Simulation summary

Compound; Space group; System; Functional; Remark; Result
Mg2SnCdSe4; C2/m, No. 12; -1.5% (010) biaxial strain; B3LYP; -; calculated smallest direct gap 2.539 eV
MgSnZn2O4; Imm2, No. 44; -; HSE06+D3(BJ); -; calculated energy gap 2.72 eV
MgSnSeTe; P6_3mc, No. 186; -; GLLB-SC; doubtful; electron band mass 0.37 m₀
Ga2Al4P5As; P3m1, No. 156; -; HSE06; -; calculated smallest direct gap 2.545 eV
Ru5Pt4Mn; P4/mmm, No. 123; same cell size and shape as Fe5Pt4Mn; BEEF-vdW; -; average DOS within approximately ±0.2 eV of the Fermi level 1.256 states/eV per atom
IrRuO3; Pm-3m, No. 221; -; WC; doubtful; "average DOS within approximately ±0.2 eV of the Fermi level 1.258 states/eV per atom; largest local magnetic moment (spin contribution) 0.000 μB"
La2CoAg; P2/m, No. 10; -; r²SCAN; -; "average DOS within approximately ±0.2 eV of the Fermi level 0.853 states/eV per atom; average vF 3.607 10⁵ m/s; ΔE relative to P21/m 59.64 meV/atom"
CsKCuBrCl6; P4_2/mmc, No. 131; -; r²SCAN; -; "hole effective mass (harmonic mean over directions) 0.614 m₀; relative energy vs. I-4m2 ordering -0.342 meV/atom"
C4H6O2Se2; P-1; -; rVV10; -; hole effective mass (harmonic mean over directions) 2.692 m₀
Ca2CdO3; Immm, No. 71; same cell size and shape as Ca2MgO3; HSE06; -; "calculated smallest direct gap 4.665 eV; arithmetic mean of the Voigt and Reuss shear moduli 85.17 GPa; polycrystalline Young's modulus (Hill) 220.4 GPa; polycrystalline Poisson's ratio ν (Hill average) 0.294; speed of sound (longitudinal, polycrystalline) 7.359 km/s; S-wave velocity of the polycrystalline material 3.975 km/s"
Ir2ZnAl; Fm-3m, No. 225; -; MACE-MPA-0 (machine-learned potential); -; average volume per atom 13.7 Å³ per atom
Na2ZrSeO6; R-3, No. 148; -; PBEsol; -; average volume per atom 11.1 Å³ per atom